First-principles data

Task: estimate the GGA-PBEsol result for Co<sub>2</sub>AgGe<sub>4</sub> (R-3m).
Answer: E<sub>f</sub> -0.12 eV atom⁻¹

Task: estimate the PET-OMat-S (machine-learned potential) result for Co<sub>4</sub>NiCu (P3m1).
Answer: E<sub>f</sub> 0.05 eV atom⁻¹

Task: estimate the LDA result for ordered Cs<sub>1.5</sub>Rb<sub>0.5</sub>Se (Ibam) (remark: doubtful: it includes the strain energy of another functional's geometry).
Answer: E<sub>f</sub> -1.07 eV atom⁻¹

Q: What does TM give for MgMn2B2 (I4/mmm)?
A: The E<sub>f</sub> is -0.12 eV atom⁻¹.

Q: What does r²SCAN+rVV10 give for Cr<sub>2</sub>Pt<sub>2</sub>AgAu<sub>3</sub> (Fmmm)?
A: The E<sub>f</sub> is -0.10 eV atom⁻¹.

Task: estimate the r²SCAN result for La2Ni3MnSn4 (P-4m2) (remark: not the ground state).
Answer: E<sub>f</sub> -0.55 eV atom⁻¹

Task: estimate the PET-OMAD-S (machine-learned potential) result for InGaSe2Te (Cm) (remark: doubtful: it includes the strain energy of another functional's geometry).
Answer: E<sub>f</sub> -0.37 eV atom⁻¹

Q: What does PET-OMat-S (machine-learned potential) give for ordered Hf<sub>2.5</sub>Zr<sub>0.5</sub>C<sub>2</sub>N (C2/m)?
A: The E<sub>f</sub> is -1.32 eV atom⁻¹.